HfS₂ (hafnium(IV) sulfide) in R3̄m, #166; r2SCAN+SOC (remark: The undoped crystal's own electrons and holes change the coefficient by 10 μV/K or more up to 10¹⁸ per cm³ at 900 K, and the second set's often at heavier doping and lower temperature too. Those values hang on the gap, and on giving electrons and holes the same relaxation time. r2SCAN usually makes a gap too narrow. HSE06 gives these bands a gap of 1.75 eV); carrier concentration n = p in the undoped material at 600 K: 9.5e+14 cm⁻³; carrier concentration n = p in the undoped material at 900 K: 1e+17 cm⁻³
Sb₃O₄Cl in P2/c, #13; r²SCAN (remark: without LO-TO splitting); ω_max(Γ): 754 cm^-1
CaBiO₃ in R3, #146; r²SCAN; cV(298 K): 0.348 J/g·K
La2IrAu3Ge4 in P4mm; PBEsol+SOC; median phonon energy weighted by contribution to the resistivity at 77 K: 7.2 meV
ordered MgSe₀.₇₅S₀.₂₅ in Pm3̄m, #221, n-type carriers; r2SCAN+SOC; maximum power factor divided by relaxation time at 300 K with a Seebeck coefficient magnitude of at least 100 μV/K: 2.9 ×10¹⁰ W/(m K² s); maximum power factor divided by relaxation time at 600 K with a Seebeck coefficient magnitude of at least 100 μV/K: 17 ×10¹⁰ W/(m K² s)
AgCrZrS₄ in Imma, #74; r²SCAN; formation energy from the elements: -1.19 eV per atom
Ba₂OBr₂ in Ibam, #72; r2SCAN and r2SCAN+rVV10; high-frequency dielectric constant: 3.31; ε_ionic: 5.33; refractive index n: 1.82; n_max − n_min: 0.026; sub-gap reflectivity R: 0.084; electronic polarizability αe: 16.1 Å³ per formula unit
Fe₂O₂(TeO₃) in P2₁/c, #14; r2SCAN+U; volume per atom: 12.6 Å3/atom
AgNbTeO₆ in P3̄1c, #163, n-type carriers; r2SCAN+SOC (remark: The undoped crystal's own electrons and holes change the coefficient by 10 μV/K or more up to 10¹⁹ per cm³ at 900 K, and the second set's often at heavier doping and lower temperature too. Those values hang on the gap, and on giving electrons and holes the same relaxation time. r2SCAN usually makes a gap too narrow. HSE06 gives these bands a gap of 1.99 eV); S at carrier concentration 1e+18 cm⁻³ and T = 900 K: -424 μV/K; S at carrier concentration 1e+19 cm⁻³ and T = 900 K: -442 μV/K; S at carrier concentration 1e+20 cm⁻³ and T = 900 K: -264 μV/K; S at carrier concentration 1e+21 cm⁻³ and T = 900 K: -84 μV/K
AgHg3SbO6 in R-3c; r²SCAN; wavenumber of the highest-lying longitudinal polar phonon: 661 cm^-1
EuHgSnS₄ in Ama2, #40; PBEsol+U; wavenumber of the highest-lying longitudinal polar phonon: 381 cm^-1
Cs2Sn2O3 in Pnma, at 300 K; r2SCAN+rVV10; phonon frequency below which 50% of the heat is carried: 28 cm^-1; phonon frequency below which 90% of the heat is carried: 203 cm^-1